monoclinic ZrO2 (P21/c), C on O's site next to a vacancy of O, charge +1, spin 1/2, on the O site with 4 Zr at a mean 2.21 Å and the O site with 3 Zr at a mean 2.09 Å, about C1 symmetry, nucleus: Zr with 5 O at 2.05 to 2.18 Å and 1 C at 2.18 Å, 2.18 Å from the atom with the most spin
functional: hybrid DFT (HSE06)
remark: this charge is never the stable one
quadrupole coupling eQVzz/h of ⁹¹Zr: -41.8 MHz
field-gradient asymmetry η: 0.45
net spin on the atom (in its Voronoi cell): 0.026 electrons
net s spin on the atom (in its PAW sphere): 0.003 electrons
net p spin on the atom (in its PAW sphere): 0.002 electrons
net d spin on the atom (in its PAW sphere): 0.016 electrons

ordered Hf0.5Zr0.5O2 (#7), pair made of C replacing O and an O monovacancy, polar orthorhombic phase, Hf and Zr in alternate (001) planes, charge +3, spin 1/2, on the O site with 1 Hf and 2 Zr at a mean 2.11 Å and the O site with 2 Hf and 1 Zr at a mean 2.11 Å, about C1 symmetry, nucleus: Zr with 7 O at 2.09 to 2.29 Å, 3.18 Å from the atom with the most spin
functional: hybrid DFT (HSE06)
quadrupole coupling eQVzz/h of ⁹¹Zr: 22.7 MHz
field-gradient asymmetry η: 0.81
net spin on the atom (in its Voronoi cell): 0.011 electrons
net s spin on the atom (in its PAW sphere): 0.004 electrons
net p spin on the atom (in its PAW sphere): 0.001 electrons
net d spin on the atom (in its PAW sphere): 0.006 electrons